Calculated properties

r²SCAN gives Sc3IrO in Cmcm a nearest neighbours (Sc–O) of 2.21 Å and a nearest neighbours (Sc–Ir) of 2.71 Å.
r2SCAN+rVV10 shifted to the HSE06 gap predicts that CdGa2Te2Se2 in C2 has a theoretical onset above band gap of 0.20 eV, an onset of direct absorption at 10 per μm of 2.88 eV, a direct absorption at 589 nm of 0.74 per μm and an efficiency of an ideal solar cell 0.5 μm thick by direct absorption of 18.8 %.